Calculated properties

* (0001) surface of β-Si3N4 terminated by NH2 (6.0 nm⁻²) and NH (6.0 nm⁻²), etch step (*N)SnF3 + HF(g) → *NH + SnF4(g) (HF breaking the last Sn-N back bond; once the site has reacted with 2 HF; Sn in place of the reacting Si atom; the site also has a dative bond to *NH; the site also has a dative bond to *NH2), 1.50 nm² cell: transition-state theory on RPBE//r2SCAN+rVV10 (remark: r2SCAN+rVV10 missed its lab check on barriers) log base 10 of the per-second reaction rate constant of the adsorbed species at 25 °C -10.2, log base 10 of the per-second reaction rate constant of the adsorbed species at 250 °C -0.4, log base 10 of the per-second reaction rate constant of the adsorbed species at 600 °C 4.9
* fluorinated m-HfO2(001) with 7.6 bridging F/nm², surface Hf atom (bonded to 4 O and 2 F, and to Br of the adsorbate; 1.1 Å below the adsorbate-free surface's top heavy atom) beside intact adsorbed HBr, coverage 0.95 per nm²: r2SCAN ΔSCF on r2SCAN+rVV10 geometries (remark: its lab check passed, but had no case like this; one of several forms of this termination; the surface is metastable, as it has a lower form; its calibration, in a metal, may not carry over; at best metastable, as a reacted form is lower; less sure for a transition metal in a compound) Hf 4f7/2 binding energy (referenced to the vacuum level of the adsorbate-free surface, calibrated to one measured line) 22.76 eV
* gallium zinc oxide (amorphous, 2 Ga per 1 Zn), Ga atom (bonded to 4 O; 3.34 Å from the defect) at an O vacancy (charge 0; the missing O was bonded to 3 Ga; nearest metals Ga at 1.4 Å, Ga at 2.2 Å, Ga at 2.8 Å, Zn at 3.3 Å and Ga at 3.3 Å): DFT-r2SCAN (remark: such values missed their lab check; a learned potential made the glass) NQCC C_Q for Ga-71 -18.4 MHz, EFG asymmetry parameter η 0.20
* amorphous phase of GeO2, reaction Ge-O + HCl → Ge-Cl + H-O of one molecule with one Ge-O bond, at one 1.74 Å bond picked as typical, with the attacked Ge bonded to 4 O, and the leaving O to 2 Ge at an angle of 127° to the bond: rev-vdW-DF2 on r2SCAN+rVV10 geometries (remark: the same calculation in r2SCAN+rVV10 missed its lab check on reaction energies; a learned potential made the glass; the attacked bond doesn't fully break) ΔEr with respect to the isolated gas molecule and the empty glass host (exothermic if < 0) 0.33 eV